Simulation summary

Calculations on tetragonal K₃CdH₅ [I4/mcm] with r2SCAN+SOC yield a spin splitting ΔE_VB of 0.00 meV, a k-linear spin-splitting coefficient of the valence band of 0.00 eV Å, a spin splitting of the conduction band of 0.00 meV and a k-linear conduction-band spin-splitting coefficient of 0.00 eV Å.

Calculations on YbAl2S4 [Cccm] with r2SCAN+SOC yield a spin splitting ΔE_VB of 0.00 meV, a k-linear spin-splitting coefficient of the valence band of 0.00 eV Å, a spin splitting of the conduction band of 0.00 meV and a k-linear conduction-band spin-splitting coefficient of 0.00 eV Å.

Calculations on orthorhombic CuPtRhS₄ [Imma] with r2SCAN+SOC yield a spin splitting ΔE_VB of 0.00 meV, a k-linear spin-splitting coefficient of the valence band of 0.00 eV Å, a spin splitting of the conduction band of 0.00 meV and a k-linear conduction-band spin-splitting coefficient of 0.00 eV Å.

With r2SCAN+SOC, we obtain for PON [P32] a spin splitting ΔE_VB of 0.00 meV and a spin splitting of the conduction band of 18 meV.

With r2SCAN+SOC, we obtain for monoclinic C₁₂H₁₀CrO₃S [P2₁] a spin splitting ΔE_VB of 0.00 meV and a spin splitting of the conduction band of 0.00 meV.

Calculations on double perovskite Cs₂NaScBr₆ with r2SCAN+SOC yield a spin splitting ΔE_VB of 0.00 meV, a k-linear spin-splitting coefficient of the valence band of 0.00 eV Å, a spin splitting of the conduction band of 0.00 meV and a k-linear conduction-band spin-splitting coefficient of 0.00 eV Å.

With r2SCAN+SOC, we obtain for hexagonal yttrium dioxymonocyanamide [P6₃/mmc] a spin splitting ΔE_VB of 0.00 meV, a k-linear spin-splitting coefficient of the valence band of 0.00 eV Å, a spin splitting of the conduction band of 0.00 meV and a k-linear conduction-band spin-splitting coefficient of 0.00 eV Å.

Calculations on tetragonal TlAgI₂ [I4/mcm] with r2SCAN+SOC yield a spin splitting ΔE_VB of 0.00 meV, a k-linear spin-splitting coefficient of the valence band of 0.00 eV Å, a spin splitting of the conduction band of 0.00 meV and a k-linear conduction-band spin-splitting coefficient of 0.00 eV Å.

With r2SCAN+SOC, we obtain for NaBi(SeO4)2 [C2/m] a spin splitting ΔE_VB of 0.00 meV, a k-linear spin-splitting coefficient of the valence band of 0.00 eV Å, a spin splitting of the conduction band of 0.00 meV and a k-linear conduction-band spin-splitting coefficient of 0.00 eV Å.

Calculations on triclinic C₁₅H₁₇N₃O [P1̄] with r2SCAN+SOC yield a spin splitting ΔE_VB of 0.00 meV, a k-linear spin-splitting coefficient of the valence band of 0.00 eV Å, a spin splitting of the conduction band of 0.00 meV and a k-linear conduction-band spin-splitting coefficient of 0.00 eV Å.

Calculations on monoclinic CsRbSiO₃ [C2/m] with r2SCAN+SOC yield a spin splitting ΔE_VB of 0.00 meV, a k-linear spin-splitting coefficient of the valence band of 0.00 eV Å, a spin splitting of the conduction band of 0.00 meV and a k-linear conduction-band spin-splitting coefficient of 0.00 eV Å.

Calculations on trigonal Ca₂SnS₃ [P3̄m1] with r2SCAN+SOC yield a spin splitting ΔE_VB of 0.00 meV, a k-linear spin-splitting coefficient of the valence band of 0.00 eV Å, a spin splitting of the conduction band of 0.00 meV and a k-linear conduction-band spin-splitting coefficient of 0.00 eV Å.

Calculations on Cs3Na2NpS6 [C2/m] with r2SCAN+SOC yield a spin splitting ΔE_VB of 0.00 meV, a k-linear spin-splitting coefficient of the valence band of 0.00 eV Å, a spin splitting of the conduction band of 0.00 meV and a k-linear conduction-band spin-splitting coefficient of 0.00 eV Å.

With r2SCAN+SOC, we obtain for orthorhombic C₁₂H₁₂N₂O₂S₂Zn [Fdd2] a spin splitting ΔE_VB of 1 meV and a spin splitting of the conduction band of 1 meV.

Calculations on trigonal SrVAsO₆ [P3̄1c] with r2SCAN+SOC yield a spin splitting ΔE_VB of 0.00 meV, a k-linear spin-splitting coefficient of the valence band of 0.00 eV Å, a spin splitting of the conduction band of 0.00 meV and a k-linear conduction-band spin-splitting coefficient of 0.00 eV Å.

Calculations on orthorhombic C₃H₁₀ClNO₃ [P2₁2₁2₁] with r2SCAN+SOC yield a spin splitting ΔE_VB of 8 meV, a k-linear spin-splitting coefficient of the valence band of 0.09 eV Å and a spin splitting of the conduction band of 0.00 meV.

Calculations on orthorhombic tetraindium triselenide [Pnnm] with r2SCAN+SOC yield a spin splitting ΔE_VB of 0.00 meV, a k-linear spin-splitting coefficient of the valence band of 0.00 eV Å, a spin splitting of the conduction band of 0.00 meV and a k-linear conduction-band spin-splitting coefficient of 0.00 eV Å.

Calculations on tetragonal CaAtF [P4/nmm] with r2SCAN+SOC yield a spin splitting ΔE_VB of 0.00 meV, a k-linear spin-splitting coefficient of the valence band of 0.00 eV Å, a spin splitting of the conduction band of 0.00 meV and a k-linear conduction-band spin-splitting coefficient of 0.00 eV Å.

With r2SCAN+SOC, we obtain for KAtCl4 [I4/mcm] a spin splitting ΔE_VB of 0.00 meV, a k-linear spin-splitting coefficient of the valence band of 0.00 eV Å, a spin splitting of the conduction band of 0.00 meV and a k-linear conduction-band spin-splitting coefficient of 0.00 eV Å.

With r2SCAN+SOC, we obtain for rhombohedral Tl₂ZrBr₆ [R3̄] a spin splitting ΔE_VB of 0.00 meV, a k-linear spin-splitting coefficient of the valence band of 0.00 eV Å, a spin splitting of the conduction band of 0.00 meV and a k-linear conduction-band spin-splitting coefficient of 0.00 eV Å.

With r2SCAN+SOC, we obtain for triclinic C₁₂H₁₈ClIrO [P1̄] a spin splitting ΔE_VB of 0.00 meV, a k-linear spin-splitting coefficient of the valence band of 0.00 eV Å, a spin splitting of the conduction band of 0.00 meV and a k-linear conduction-band spin-splitting coefficient of 0.00 eV Å.

With r2SCAN+SOC, we obtain for orthorhombic butter of antimony [Pnma] a spin splitting ΔE_VB of 0.00 meV, a k-linear spin-splitting coefficient of the valence band of 0.00 eV Å, a spin splitting of the conduction band of 0.00 meV and a k-linear conduction-band spin-splitting coefficient of 0.00 eV Å.

With r2SCAN+SOC, we obtain for monoclinic NaAcNbN₃ [C2/c] a spin splitting ΔE_VB of 0.00 meV, a k-linear spin-splitting coefficient of the valence band of 0.00 eV Å, a spin splitting of the conduction band of 0.00 meV and a k-linear conduction-band spin-splitting coefficient of 0.00 eV Å.

With r2SCAN+SOC, we obtain for rhombohedral Na₂HfTe₃O₁₂ [R3̄m] a spin splitting ΔE_VB of 0.00 meV, a k-linear spin-splitting coefficient of the valence band of 0.00 eV Å, a spin splitting of the conduction band of 0.00 meV and a k-linear conduction-band spin-splitting coefficient of 0.00 eV Å.